DFT results

1. adsorbate-free W(110), surface W atom (bonded to 10 W, and to Zn of the adsorbate; level with the adsorbate-free surface's top heavy atom; one of 3 alike) beside reacted ZnEt2 (split into C2H5Zn (on W) and C2H5 (on W)), θ = 0.88 nm⁻²: r2SCAN+rVV10 (remark: other products may be lower) shortest bond length W-W 2.67 Å, longest bond length W-W 3.19 Å, bond length W-Zn (to the adsorbate) 2.71 Å